First-principles data

With ωB97M-V//ωB97X-D3(BJ), we obtain for gaseous CoF(iPr-amd)⁺ (cation of: (N,N'-diisopropylacetamidinato)fluorocobalt) (remark: a ground state's spin is unsure) a multiplicity of the electronic ground state of 5. Calculations on gaseous Ir(OOH)F5 with ωB97M-V//ωB97X-D3(BJ) (remark: spin-contaminated) yield a ground-state spin multiplicity (2S+1) of 2. With ωB97M-V//ωB97X-D3(BJ), we obtain for gaseous Cr(C6H6) (name: (benzene)chromium) a multiplicity of the electronic ground state of 7. Calculations on gaseous Mn(CH3)Cp with ωB97M-V//ωB97X-D3(BJ) yield a ground-state spin multiplicity (2S+1) of 6. Calculations on gaseous PdH(hfac)⁺ (rearranged, cation of: (hexafluoroacetylacetonato)hydridopalladium) with ωB97M-V//ωB97X-D3(BJ) yield a multiplicity of the electronic ground state of 2. Calculations on gaseous MnCp(CO)(PH3) (name: carbonyl(cyclopentadienyl)(phosphine)manganese) with ωB97M-V//ωB97X-D3(BJ) (remark: a ground state's spin is unsure) yield a multiplicity of the electronic ground state of 3.